Calculated properties

According to GW (G0W0@r2SCAN), zincochromite (zinc chromite) has a calculated least direct gap of 3.94 eV, a calculated band gap with spin-orbit coupling of 3.94 eV, a quasiparticle weight at valence top of 0.72 and a quasiparticle weight at conduction bottom of 0.74.